Computed values

Compound; System; Functional; Remark; Result
bare Cu(111); "reaction SiMe2Cl2 → C2H5Cl2Si* + H* (by C-H scission; SiMe2Cl2 = dichlorodimethylsilane), 0.88 nm² cell"; optB88-vdW//r²SCAN+rVV10; r2SCAN+rVV10 missed its lab check on barriers; "activation barrier (from the adsorbed state) 1.57 eV; transition-state energy (relative to the separated reactants) 1.05 eV"
product state of O-H* + Ru(dmpd)2 → O-Ru(dmpd)* + Hdmpd on amorphous HfO2 with 6.7 OH per nm²; reaction Ru(dmpd)* + H2 → RuH(dmpd)* + H* (with that H on an atom that held the fragment), 1.19 nm² surface unit cell; rev-vdW-DF2//r²SCAN+rVV10; "not checked against measurements; one patch of a glass that a learned potential made; the precursor's own reaction is doubtful"; "activation barrier (from the adsorbed state) 0.93 eV; transition-state energy (relative to the separated reactants) 0.59 eV"
pristine TiN(100); "reaction C8H17S* → C8H16 + SH* at a full inhibitor layer of 1-octanethiol (bound by OctSH → C8H17S* + ½ H2; 5.6 per nm²), 1.78 nm² surface unit cell"; RPBE//r²SCAN+rVV10; r2SCAN+rVV10 missed its lab check on layers' densities and losses; "activation barrier 2.87 eV; reaction energy (to the adsorbed products) 0.40 eV; reaction energy (to the separated products) -1.70 eV; desorption energy of the gaseous product -2.09 eV"
model of the native oxide film on cobalt, wurtzite CoO(0001) with bridging OH at a surface density of 5.7 nm⁻²; "reaction C6H11O* + H2O → C6H12O + OH* at a full inhibitor layer of 3-hexyne (bound by hexyne + H* → C6H11*; 2.8 per nm²), 1.40 nm² surface unit cell"; HSE06-D3(BJ)//r²SCAN+rVV10; "r2SCAN+rVV10 missed its lab check on layers' densities and losses; a higher saddle may lie on the way; includes a rearrangement of the surface; the top comes before the co-reactant splits"; activation barrier (from the adsorbed state) 1.29 eV
α-cristobalite SiO2(101) with 4.9 NH2 per nm²; reaction N-H* + Hf(MeCp)2Me(OMe) → N-Hf(MeCp)2(OMe)* + CH4 (Hf(MeCp)2Me(OMe) = methoxo(methyl)bis(methylcyclopentadienyl)hafnium), 1.63 nm² cell; rev-vdW-DF2//r²SCAN+rVV10; "r2SCAN+rVV10 missed its lab check on barriers; the slab has a lower form; the surface is metastable, as it has a lower form"; "activation barrier (from the adsorbed state) 1.36 eV; transition-state energy (relative to the separated reactants) 0.55 eV"
clean (110) facet of W; "reaction [C2H3O2]* + WF6 → F* + [C2H3O2]WF5* at a full inhibitor layer of acetic acid (bound by AcOH → C2H3O2* + ½ H2; 7.4 per nm²), less one molecule per cell,, 1.48 nm² surface unit cell"; r²SCAN+rVV10; "not checked against measurements; a higher saddle may lie on the way; an unconfirmed saddle; the adsorbed precursor is ionized, so this holds only at about one per cell"; activation barrier (from the adsorbed state) 2.66 eV
bare C54-TiSi2(001); "reaction C4H7O* + H2O → butanal + OH* at a full inhibitor layer of butanal (bound by butanal → C4H7O* + H*; 3.8 per nm²), 1.57 nm² cell"; RPBE//r²SCAN+rVV10; "r2SCAN+rVV10 missed its lab check on layers' densities and losses; the saddle covers only part of the step; the slab has a lower form"; "activation barrier (from the adsorbed state) 0.26 eV; transition-state energy (relative to the separated reactants) 0.18 eV"
clean (0001) facet of Co; "reaction C2H5O* → C2H5* + O* at a full inhibitor layer of ethanol (bound by EtOH → C2H5O* + ½ H2; 5.4 per nm²), 1.47 nm² surface unit cell"; optB88-vdW//r²SCAN+rVV10; r2SCAN+rVV10 missed its lab check on layers' densities and losses; activation barrier 1.33 eV